Simulation summary

the reaction CHCHCCCHCHCC* + O* → CCHCCCHCHCC* + OH* on Rh(100) by optB88-vdW//rev-vdW-DF2 (remark: not checked against measurements) => reaction energy for separately adsorbed reactants and products 0.14 eV
amorphous GeS2 network, reaction Ge-S + HCl → Ge-Cl + H-S of one molecule with one Ge-S bond, at one 2.34 Å bond picked for a low transition state, with the attacked Ge bonded to 2 S, and the leaving S to 2 Ge at an angle of 83° to the bond by PBE0-D3(BJ) on r2SCAN+rVV10 geometries (remark: the same calculation in r2SCAN+rVV10 missed its lab check on reaction energies; a learned potential made the glass) => energy of the product minus that of the free molecule plus the empty glass -0.69 eV
surface reaction H2* + O* → OH* + H* on the Al/Ru-terminated RuAl(110) surface by optB88-vdW//rev-vdW-DF2 (remark: not checked against measurements) => reaction energy for separately adsorbed reactants and products 0.09 eV
reaction Al(EtCp)Cl2* → AlCl2* + (EtCp)* on Al-terminated Ni2Al3(10-11) by optB88-vdW//rev-vdW-DF2 (remark: this method puts whole depositions too far uphill) => reaction energy for separately adsorbed reactants and products -0.30 eV